* potassium lanthanum zinc sulfide KLaZnS₃ [Pnma]: r2SCAN volume 24.3 Å³/atom
* rubidium protactinium sulfide Rb₂Pa₂S₅ [Cmce]: r2SCAN+rVV10 volume 25.8 Å³/atom
* AgGa4Al5 [C2/m]: r2SCAN volume 16.5 Å³/atom
* copper magnesium zinc oxide CuMg₃₀ZnO₃₂ [P4/mmm]: r2SCAN+U volume 9.3 Å³/atom
* silver bismuth selenide Ag₃BiSe₃ [R3c]: r2SCAN+rVV10 volume 24.0 Å³/atom
* TeAt₃ [C2/m]: r2SCAN+rVV10 volume 46.4 Å³/atom
* europium aluminum titanium oxide Eu₂AlTiO₆ [P2₁/c]: r2SCAN volume 11.1 Å³/atom
* barium silver neptunium sulfide Ba₂Ag₂NpS₅ [C2/m]: r2SCAN+rVV10 volume 25.1 Å³/atom